First-principles data

When an O vacancy near the o-HfO$_{2}$(100)/a-SiO$_{2}$ interface (5.0 Å into the amorphous SiO2 from interface 1, total charge 0, reaction: Si-Si + H2O → Si-OH + H-Si) is calculated with HISS (remark: one path at one site in one model; may include a change elsewhere in the stack; the start differs between HSE06 and r2SCAN; not checked against measurements), the barrier for the forward reaction is 1.57 eV. We ran binary-encounter-Bethe (BEB) theory on G0W0 levels//ωB97X-D3(BJ) on gaseous POF2 (name: difluorooxophosphorus) (remark: this method missed its lab check) and found that its maximum total electron-impact ionization cross section is 6.26 Å². When the gas-phase dissociative electron attachment e⁻ + Hf(NMe2)3(O2CH) → Hf(NMe2)3⁻ + O2CH is calculated with B2GP-PLYP-D3(BJ)//ωB97X-D3(BJ) (remark: not checked against measurements), the thermodynamic threshold energy at 0 K is 5.95 eV. When the ($\mathrm{S_{C}}$–$\mathrm{F_{i}}$) defect complex in 4H-silicon carbide (in its lowest form at each charge) is calculated with DD-r2SCAN (remark: not checked against measurements), the relaxation volume in charge state -1 with the Fermi level at the valence band maximum is 18.5 Å3, the V$_{rel}$ (q = -1, E$_{F}$ = CBM) is 18.0 Å3, the biaxial strain coefficient of the formation energy ((001) plane, tensile strain positive) in charge state -1, Fermi energy at the valence-band maximum is -460 meV/%, the lowest slope of formation energy vs. tensile strain among defect orientations, uniaxial stress along [100], charge -1, Fermi level at the valence band maximum is -193 meV/% and the formation energy change per unit tensile strain under [100] uniaxial stress, highest value over orientations, q = -1, E$_{F}$ at the valence band maximum is -166 meV/%. We ran RPBE//rev-vdW-DF2 on the reaction Rh(acac)(cod)* → Rh(cod)* + acac* on Rh(111) precovered with 5.7 CO per nm² (1.57 nm² cell, acac: acetylacetonate, cod: 1,5-cyclooctadiene) (remark: DFT didn't follow the whole path; the clean surface's value is doubtful) and found that its transition-state destabilization relative to the clean surface, both energies referenced to the gas (positive = less stable) is 0.79 eV. When a free-standing Hf$_{0.5}$Zr$_{0.5}$O$_{2}$ slab (parent phase: polar orthorhombic Pca21, orientation: (001), cation layers: 6) (polar axis c, Hf and Zr in alternate planes, bare, faces named by its polarization as cut) is calculated with r2SCAN+rVV10 (remark: not checked against measurements; the film left that phase as it relaxed, and what it became depends on the search), the mean M–(μ_4-O) bond distance on the face with positive bound charge is 2.24 Å and the average Bader charge of 4-fold coordinated O on the positive polar surface is -1.37 e. When a near-interface V_Ga for SiO$_{2}$ on polar-face Al$_{0.25}$Ga$_{0.75}$N (3.9 Å into the Al0.25Ga0.75N from interface 2, the N face, (000-1), of Al0.25Ga0.75N against SiO2, at a site bonded to 4 N) is calculated with TASK (remark: one site in one model; a broken-symmetry spin state; the same calculation in HSE06 missed its lab check), the U_eff (q = 0) is 0.74 eV. We ran r2SCAN+rVV10 on the reaction Sn* + 4 F* + 3 HBr(g) → Sn vacancy + SnFBr3(g) + 3 HF(g) at a top Sn atom (originally bonded to 5 O and 1 F) on SnO$_{2}$(110) (rutile, fluorinated, F coverage 9.3 nm⁻²) (1.29 nm² cell) (remark: this method missed its lab check on which materials etch; sensitive to the slab's thickness) and found that its overall reaction energy per removed atom is 4.28 eV.